Computed values

Sr<sub>2</sub>Sc<sub>2</sub>Ta<sub>3</sub>Fe<sub>2</sub>Co<sub>2</sub>Sb<sub>5</sub>S<sub>2</sub> [I-4m2, tetragonal] was studied in DFT-r2SCAN, where its net magnetic moment μ equals 0.00 μB per atom.
Within r²SCAN+rVV10, tetragonal PdS is found to have a net magnetic moment μ of 0.00 μB per atom.